crystal  symmetry  observed  theory  computed band gap Eg [eV]
HgSe  Cmcm  HgSe (F-43m): band gap 0.0 eV (zero-gap material)  HSE06  1.92
Na6LiS3Br  P6_3mc  -  r2SCAN  3.06